## gas-phase dissociation WCp2⁻ → WCp⁻ + Cp
ωB97M-V//ωB97X-D3(BJ) results
remark: not checked against measurements; a ground state's spin is unsure
ΔE_diss(0 K): 5.60 eV

## loss of F⁻ from gaseous Nb(SiH3)F4⁻ to give Nb(SiH3)F3
ωB97M-V//ωB97X-D3(BJ) results
remark: not checked against measurements
ΔE_diss(0 K): 4.03 eV

## loss of H⁻ from gaseous InH2(NiPr2)⁻ to give InH(NiPr2)
ωB97M-V//ωB97X-D3(BJ) results
remark: not checked against measurements
ΔE_diss(0 K): 2.74 eV

## unimolecular decomposition of isolated AgO⁺ to Ag and O⁺
ωB97M-V//ωB97X-D3(BJ) results
remark: not checked against measurements; unsure, as CCSD(T) disagrees
ΔE_diss(0 K): 7.07 eV

## the gas-phase dissociation SnCl2(OH2)⁻ (in loosely held pieces) → SnCl(OH2) + Cl⁻
ωB97M-V//ωB97X-D3(BJ) results
remark: not checked against measurements
ΔE_diss(0 K): 1.96 eV

## gas-phase dissociation Hf(NMe2)3(NEtMe)⁺ → Hf(NMe2)3⁺ + NEtMe
ωB97M-V//ωB97X-D3(BJ) results
remark: not checked against measurements
ΔE_diss(0 K): 2.48 eV

## gas-phase dissociation GeH2(OMe2)⁻ (in loosely held pieces) → GeH2⁻ + Me2O
ωB97M-V//ωB97X-D3(BJ) results
remark: not checked against measurements
ΔE_diss(0 K): 0.23 eV

## the gas-phase dissociation GaMe(SMe)⁺ → GaMe + SMe⁺
ωB97M-V//ωB97X-D3(BJ) results
remark: not checked against measurements
ΔE_diss(0 K): 4.57 eV